First-principles data

ωB97M-V/SMD//B3LYP-D4 with no outer waters predicts that [Hg(C3H4N2)(OH)(H2O)]+ in water (T-shaped, singlet, ligand bound by 1 ring N, protonated at ring N; ligand, in any protonation state: imidazole) has an IAO partial charge of Hg of 1.34 e, an intrinsic atomic orbital charge on the imidazole ligand of 0.28 e, a partial charge on the hydroxide ligand from intrinsic atomic orbital analysis of -0.65 e, an OH2 ligand group charge from intrinsic atomic orbital analysis of 0.02 e and a highest IAO charge on any H atom of 0.420 e.

ωB97M-V/SMD//B3LYP-D4 with no outer waters predicts that [Hg(H2O)6]²⁺ in aqueous solution (singlet state, octahedral geometry) has an IAO partial charge of Hg of 1.53 e, a mean net charge per inner-sphere water molecule in the intrinsic atomic orbital basis of 0.08 e and a highest IAO charge on any H atom of 0.434 e.